Computed values

Cl/Si(001)-(2×1) with ε∥ = −1.5%, reaction GeH4(g) + Cl* → H* + GeH3Cl(g) (exchange with a surface group; the two bonds swap partners) at a surface Si atom, 2.29 nm² cell; r2SCAN+rVV10; H-Si internuclear distance across the new bond in the optimized product structure 1.49 angstrom